Computed values

Compound & System & Functional & Perpendicular kinetic energy E⊥ of Mo at 135.73 fs [eV] & Perpendicular kinetic energy E⊥ of Mo at 173.95 fs [eV] & Perpendicular kinetic energy E⊥ of Mo at 216.42 fs [eV] \\
\hline
S/Mo(110) at a coverage of 3.6 atoms/nm² & recoil ejection of Mo from the surface, single MD trajectory, 8.081 eV outward normal recoil of Mo (10 Mo-Mo, 1 Mo-S surface bonds, depth 1.68 Å below the top atom), cell area 0.84 nm², 0 K & r²SCAN molecular dynamics & 1.11 & 0.76 & 0.59 \\